Calculated properties

Q: What does r²SCAN-D4//ωB97X-D3(BJ) give for e + Mo(CO)(N2) → CO + Mo(N2)+ + 2e (dissociative ionization, gas phase) (remark: not checked against measurements; a ground state's spin is unsure)?
A: The reaction threshold energy from thermochemistry at 0 K is 8.25 eV.

Q: What does ωB97M-V/SMD//B3LYP-D4 with 12 explicit outer waters give for the aqueous-phase ligand exchange equilibrium [In(H2O)6]³⁺ + C5H5N ⇄ [In(C5H5N)(H2O)5]³⁺ + H2O (ligand, in any protonation state: pyridine) (remark: this method missed its lab check; the method's mean absolute error on like measurements is 1.8 log units)?
A: The log10 of the stability constant at 25 °C is 5.7 and the ΔG°_rxn(25 °C) is -32.7 kJ mol⁻¹.

Task: estimate the optB88-vdW on rev-vdW-DF2 geometries result for an ordered monolayer of the phosphonic acid C11H25O3P (R-PO(OH)2 → RPO3H* + H*, R = undecyl, H* on a surface anion) on pristine Cu2O(111) (3.23 molecules/nm², 1 per cell) (remark: not checked against measurements; a non-stoichiometric surface may be more stable; includes a rearrangement of the surface).
Answer: energy of reaction per attached molecule starting from the unfunctionalised substrate and the gas (negative if downhill) -3.47 eV

Q: What does transition-state theory on HSE06-D3(BJ)//r²SCAN+rVV10 give for the reaction SiH2Cl2(g) → SiHCl2* + H* (dissociative adsorption) at the two atoms of the upper terrace's last dimer (bare Si and bare Si) on clean Si(001)-2×1 with rebonded SB steps (4.73 nm² cell) (remark: r2SCAN+rVV10 missed its lab check on barriers; the steps were kept buckled, though a level form with spins is lower in some methods)?
A: The log10 of the reaction rate per free site in s⁻¹ from the gas at 1 Torr and 400 °C is 3.2, the log10 of the reaction rate per free site in s⁻¹ from the gas at 1 Torr and 600 °C is 2.8, the log10 of the reaction rate per free site in s⁻¹ from the gas at 1 Torr and 800 °C is 2.6, the log10 of the reaction rate per free site in s⁻¹ from the gas at 1 Torr and 1000 °C is 2.5, the log10 of the surface reaction rate constant in s⁻¹, starting from the adsorbed state, at 400 °C is 8.9 and the log10 of the surface reaction rate constant in s⁻¹, starting from the adsorbed state, at 600 °C is 9.6.

Task: estimate the r²SCAN+rVV10 on rescaled r²SCAN geometries result for interstitial Br in Mo in Im-3m (under 1 bar each of HBr and H2, if no compound forms) (remark: not checked against measurements; the small cell strains the interstitial, raising its energy).
Answer: log₁₀ solubility of Br (Br/host atomic ratio) at 100 °C -127.6, log₁₀ solubility of Br (Br/host atomic ratio) at 400 °C -72.7 and log₁₀ solubility of Br (Br/host atomic ratio) at 800 °C -47.1

Q: What does HISS give for a Se dopant on an O site in baddeleyite-type HfO2 (O site with 3 Hf ligands, mean bond length 2.08 Å, net spin moment 0 μB when the charge is +2 and 1 μB when it is +1) (remark: it has rearranged away from the named sites; one charge is never the lowest (negative U); this method missed its lab check)?
A: The ε(1+/2+) − Ev is 3.13 eV and the Ec − ε(1+/2+) is 3.45 eV.

Task: estimate the B2GP-PLYP-D3(BJ)//ωB97X-D3(BJ) result for the OH⁺ + SiH(OH)2 + 2e⁻ fragmentation channel of gas-phase SiH(OH)3 under electron impact (remark: not checked against measurements).
Answer: reaction threshold energy from thermochemistry at 0 K 18.67 eV

Task: estimate the r²SCAN+rVV10 result for the reaction O-SiH(NMe2)2* → O-SiH2(NMe2)* + MeN=CH2 (β-hydride elimination; following O-H* + SiH(NMe2)3 → O-SiH(NMe2)2* + HNMe2; the grafted Si is bonded to one O of the surface) on α-cristobalite SiO2(101) with 4.9 single silanols per nm² (1.63 nm² cell) (remark: not checked against measurements; a lower path may exist).
Answer: Ea 3.04 eV and backward barrier from the adsorbed products 1.37 eV

Q: What does r²SCAN+rVV10 give for layered hexagonal (held flat) GaN with Gd on 8.33% of the cation sites (clamped to the wurtzite phase's (0001) plane at -1% biaxial strain, one quasi-random Ga44Gd4N48 cell)?
A: The volume per cation is 23.71 Å3, the ratio of the c to the a lattice parameter is 1.667 and the σin-plane, mean (+ tensile, − compressive) is -18.5 GPa.

Q: What does RPBE//rev-vdW-DF2 give for the loss of one H atom from adsorbed CCH2CHC to the Ru(0001) surface, leaving CCHCHC* and H*?
A: The forward barrier Ea,fwd, referenced to the adsorbed reactant is 0.48 eV.

Task: estimate the ωB97M-V/SMD//B3LYP-D4 with 12 explicit outer waters result for the ligand exchange [Ca(H2O)8]²⁺ + HO2⁻ ⇄ [Ca(HO2)(H2O)6]⁺ + 2 H2O in aqueous medium (ligand, in any protonation state: peroxide) (remark: this method missed its lab check; the method's mean absolute error on like measurements is 1.8 log units).
Answer: log10 of the stability constant at 25 °C 3.9 and ΔG°_rxn(25 °C) -22.0 kJ mol⁻¹

Q: What does r²SCAN with a full core hole give for an O atom (neighbours Zn at 1.95 Å (which has 4 O), In at 2.09 Å (6 O), In at 2.16 Å (6 O), In at 2.26 Å (6 O)) in amorphous In-Ga-Zn-O (In:Ga:Zn = 2:1:2) (pristine, quenched model 2, 1 eV broadening, energies calibrated against the measured ZnO peak) (remark: such values missed their lab check; a learned potential made the glass)?
A: The rising-edge energy at 0.25 Mb in the O K-edge absorption spectrum is 532.02 eV, the intensity-weighted mean energy of the O K-edge absorption (528–548 eV) is 538.45 eV, the 1st peak energy in O K-XANES (of 2 peaks) is 533.6 eV and the absorption peak position E_peak at the O K edge (peak 2 of 2) is 539.8 eV.

Q: What does r²SCAN+rVV10 give for the etch step CH3F(g) → CH2 (on 3 W) + F (on 1 W) + H (on 3 W) (CH3F breaking its C-F bond) on bare WC(0001), ending in W (surface unit cell of 0.88 nm²) (remark: the saddle may be that of another motion)?
A: The change in zero-point energy from the adsorbed state to the transition state is -0.17 eV and the ZPE correction to ETS (referenced to separated reactants) is -0.14 eV.

Task: estimate the PBEsol on r²SCAN geometries result for an Mo atom inserted into amorphous GeSe2 (lowest-energy site per supercell, averaged over supercells) (remark: not checked against measurements; a learned potential made the glass; the guest binds to a flaw of the glass in some cells).
Answer: ε(0/1+) − Ev 0.09 eV

Q: What does r²SCAN on HSE06 geometries give for an Al dopant on a Ti site in tetragonal SrTiO3 (charge 0, spin 1/2, about C1 symmetry, nucleus: Sr with 12 O at 2.65 to 2.86 Å, 2.79 Å from the atom with the most spin, mean of 2 alike) (remark: this charge is never the stable one; some of the distortion may be the host's own; the isotropic part lacks core polarization)?
A: The isotropic ⁸⁷Sr hyperfine coupling constant is 3.60 MHz and the b(⁸⁷Sr) (hyperfine convention A∥ = a + 2b) is -0.18 MHz.

Q: What does rev-vdW-DF2 on r²SCAN+rVV10 geometries give for the reaction Si-N + NH3 → Si-NH2 + H-N of one molecule with one Si-N bond in Si4O5N2 (amorphous) (cleavage of one typical 1.71 Å bond between the attacked Si (bonded to 1 O, 3 N) and N (bonded to 3 Si, at 113° and 119° to the cleaved bond)) (remark: barely checked against measurements; a learned potential made the glass; probably about 0.2 eV too low, to judge by coupled cluster on molecules; the attacked bond doesn't fully break)?
A: The barrier height ΔE‡ relative to the infinitely separated molecule and glass is 1.98 eV.

Task: estimate the B2GP-PLYP-D3(BJ)//ωB97X-D3(BJ) result for the gas-phase ion-pair formation e⁻ + ZnEt2(NH3) → ZnEt(NH3)⁺ + C2H5⁻ + e⁻ (remark: not checked against measurements).
Answer: reaction threshold energy from thermochemistry at 0 K 8.04 eV

Task: estimate the r²SCAN + transition-state theory with a kT/h prefactor result for near-interface oxygen vacancy in a-HfO2/a-InGa3Zn2O8 (0.7 Å into the amorphous InGa3Zn2O8 from interface 2, total charge +1, reaction: H in the O vacancy → the vacancy + H on a nearby anion) (remark: one path at one site in one model; may include a change elsewhere in the stack; not checked against measurements).
Answer: order of magnitude, log10(k/s⁻¹), of the forward rate with zero-point vibrational energy correction at 125 °C -0.1 and order of magnitude, log10(k/s⁻¹), of the forward rate with zero-point vibrational energy correction at 400 °C 5.4

Task: estimate the r²SCAN ΔSCF on r²SCAN+rVV10 geometries result for an S atom (in C4H9S; bonded to C, and to 3 Co of the surface) of reacted BuSH (split into C4H9S (on Co) and H (on Co)) on clean (0001) surface of cobalt (1.19 nm⁻² coverage) (remark: not checked against measurements; other products may be lower).
Answer: core-level S 2p3/2 binding-energy shift (relative to S bonded to H and C in gaseous BuSH, after adding the adsorbate-free surface's work function) -1.99 eV, initial-state part of the S 2p3/2 shift (relative to S bonded to H and C in gaseous BuSH, after adding the adsorbate-free surface's work function) 1.66 eV and final-state (screening) part of the S 2p3/2 shift (relative to S bonded to H and C in gaseous BuSH, after adding the adsorbate-free surface's work function) -3.65 eV

Q: What does RPBE//PBE0-D3(BJ) give for the gas-phase reaction AlH(CH3)Br → AlHBr + CH3 (remark: not checked against measurements)?
A: The reaction enthalpy at 298 K is 304.6 kJ mol⁻¹.

Task: estimate the PBEsol result for orthorhombic antipolar HfO2 (space group No. 61, Pbca) containing scandium on 6.25% and tantalum on 6.25% of its cation sites (zero external stress, random alloy modelled by one Hf28Sc2Ta2O64 SQS) (remark: not checked against measurements).
Answer: shortest pseudocubic lattice parameter 4.979 Å, bpc (apc ≤ bpc ≤ cpc) 5.037 Å and longest pseudocubic lattice parameter 5.207 Å

Task: estimate the ωB97X-D3(BJ) result for gaseous WBr3 (name: tungsten tribromide).
Answer: Hirshfeld charge q(W) 0.33 e, Hirshfeld partial charge on each bromine atom -0.11 e, net Hirshfeld spin population at the W site 2.66 and Hirshfeld spin population per Br atom 0.11

Q: What does HSE06 give for wurtzite AlN with Be on 4.17% of the cation sites and Hf on 4.17% of the cation sites (stress-free, one quasi-random Al44Be2Hf2N48 cell, single domain) (remark: the same calculation in r2SCAN+rVV10 missed its lab check)?
A: The d33 piezoelectric coefficient is 6.5 pm/V, the d31 piezoelectric coefficient is -2.5 pm/V, the d15 piezoelectric coefficient is -2.5 pm/V and the d33,f (clamped film, along c) is 4.77 pm/V.

Q: What does r²SCAN+rVV10 give for 3.12 cat.% La + 3.12 cat.% Gd co-doped tetragonal ZrO2 (P42/nmc) with compensating O vacancies on 1.56% of O sites (zero external stress, random alloy modelled by one Zr30LaGdO63 SQS)?
A: The effective coordination of La atoms is 7.5, the mean bond length around La is 2.439 Å, the effective coordination of Zr atoms is 6.6, the mean bond length around Zr is 2.153 Å, the effective coordination of Gd atoms is 7.8 and the mean bond length around Gd is 2.352 Å.

Task: estimate the ωB97M-V//ωB97X-D3(BJ) result for the gas-phase dissociative ionization e⁻ + Ru(allyl)Cl(CO) → Ru(allyl)(CO) + Cl⁺ + 2 e⁻ (remark: not checked against measurements).
Answer: reaction threshold energy from thermochemistry at 0 K 16.88 eV

Q: What does ωB97X-D3(BJ) give for gaseous NH2SiH2NHSiH2Cl?
A: The dipole moment μ is 1.26 D.

Q: What does a collision-limit estimate on ωB97M(2)//PBE0-D3(BJ) give for the gas-phase reaction Zr(MeCp)(NH2)3 → Zr(MeCp)(NH2)2 + NH2 (remark: not checked against measurements)?
A: The log10(k∞,max/s⁻¹) at 200 °C is -25.2, the log10(k∞,max/s⁻¹) at 300 °C is -17.6 and the log10(k∞,max/s⁻¹) at 400 °C is -12.2.

Q: What does PBEsol give for interstitial Ga (Ga_i) diffusion in ordered Hf0.5Zr0.5O2 in Pc, No. 7 (an ordered alloy, path: the lowest for long-range travel along one line, charge +3) (remark: not checked against measurements)?
A: The E_mig is 1.93 eV.

Q: What does transition-state theory on ωB97M-V//r²SCAN+rVV10 give for tetrakis(tert-butoxo)hafnium adsorbed on hydroxylated monoclinic ZrO2(-111), with 4.5 bridging OH per nm² (1.33 nm² cell, gas at 10 Pa) (remark: not checked against measurements; includes a rearrangement of the surface)?
A: The log10 θ_mol,eq (fractional, non-reactive) at 250 °C is 0.0.

Task: estimate the r²SCAN on HSE06 geometries result for a N dopant on an O site adjacent to an Al dopant on a Zn site in InGaZnO4 in P2/m, No. 10 (Ga and Zn ordered in rows, charge +1, spin 1/2, on the O site with 2 Ga and 2 Zn at a mean 2.03 Å, about Cs symmetry, nucleus: Zn with 4 O at 1.93 to 2.03 Å, 2.55 Å from the atom with the most spin) (remark: the isotropic part lacks core polarization).
Answer: ⁶⁷Zn isotropic hyperfine interaction A_iso -18.0 MHz and axial component (A∥ − A_iso)/2 of the ⁶⁷Zn hyperfine tensor 2.55 MHz

Q: What does ωB97M-V/SMD//B3LYP-D4 with no outer waters give for the aqueous conversion of [TiF2(H2O)4]²⁺ (octahedral, singlet) to [TiF2(H2O)5]²⁺ (pentagonal bipyramidal, singlet) (balanced by liquid water) (remark: not checked against measurements)?
A: The standard free energy change ΔG° at 25 °C is 24.7 kJ mol⁻¹.

Q: What does HSE06 give for a Mn dopant on an In site in bixbyite In2O3 in Ia-3, No. 206 (charge 0, spin 2, on the In site with 6 O at a mean 2.19 Å, about C2 symmetry, nucleus: In with 6 O at 2.14 to 2.25 Å, 3.39 Å from the atom with the most spin, mean of 2 alike) (remark: the isotropic part lacks core polarization)?
A: The indium-115 isotropic HFC constant is 7.49 MHz and the axial hyperfine parameter b for indium-115 (with A∥ = a + 2b) is 0.50 MHz.